According to r²SCAN, BaSrAl2Si2 (P-3m1) has a resistivity–mean free path product along the worst axis of 40.0 ×10⁻¹⁶ Ω m². According to r²SCAN, Ag3InF7 (#8) has a log-log slope of magnetic moment versus volume of 0.07 and a K of 59.0 GPa. According to r2SCAN+U, CrMoO4F (#129) has a principal EFG component Vzz at the F site of 14.5 ×10²¹ V/m² and a fluorine electric field gradient (EFG) asymmetry parameter of 0.00. At the r²SCAN level, Sc5Fe2Ag (I4/mcm) shows a computed bandgap energy of 0.00 eV. According to r2SCAN+rVV10, Cs2NpPu2Se6 (#12) has an E above hull of 1 meV per atom, a cohesion energy of 4.51 eV per atom and a crystallographic density Dx of 6.17 g/cm³. At the r2SCAN+rVV10 level, Na2LaPuSe4 (#10) shows a Pu spin moment magnitude (with SOC) of 4.64 Bohr magnetons. At the r²SCAN level, CaMgPt2 (#47) shows a ΔHf of -0.86 eV per atom. According to r2SCAN+rVV10, TlEuCl3 (Cmcm) has an electron m* (∥ a) of 0.45 m0, an electron mass parallel to the b-axis of 0.48 m0 and a me* along c of 0.63 m0.